DFT results

crystal  space group  system  theory  remark  result
cesium rubidium osmium oxide (CsRbOs4O12)  #119  biaxially strained by -3% in the (001) plane  PBEsol  doubtful: the cells may differ in a second way, such as a distortion that only some of them made, so their differences needn't come from the stated change  E_strain 18.06 meV/atom
ZnSnPAs  #24  biaxially strained by -2% in the (001) plane  PBE  -  cell parameter a 5.684 angstrom; cell length b 5.713 angstrom; c lattice constant 11.92 angstrom; mass per unit volume 4.978 g/cm3; average distance from each atom to its closest neighbor 2.449 angstrom; minimum distance from Zn to its nearest neighbors 2.382 angstrom
Mg2SnSiN4  I-4  -0.75% uniaxial strain along [100]  PBE  -  E_strain 0.299 meV/atom; uniaxial stress (tension positive) -0.999 GPa
scandium ruthenium iron oxide (ScRuFe2O6)  #146  -  PBEsol  -  net magnetic moment μ 0.10 μB per atom